crystal; symmetry; functional; result
LaRh2Al3; Cmcm; r2SCAN meta-GGA; "avg. Bader vol. (La) 23.4 Å^3; avg. Bader vol. (Rh) 28.2 Å^3; avg. Bader vol. (Al) 10.3 Å^3"
Cu8Ge; I4/mmm; r2SCAN meta-GGA; "avg. Bader vol. (Cu) 11.5 Å^3; avg. Bader vol. (Ge) 14.4 Å^3"
Co₂Ni₃; C2/m; r2SCAN meta-GGA; "avg. Bader vol. (Co) 10.6 Å^3; avg. Bader vol. (Ni) 10.9 Å^3"
LiAg2VO4; I-4; r2SCAN meta-GGA; "avg. Bader vol. (Li) 3.0 Å^3; avg. Bader vol. (Ag) 19.1 Å^3; avg. Bader vol. (V) 7.3 Å^3; avg. Bader vol. (O) 14.2 Å^3"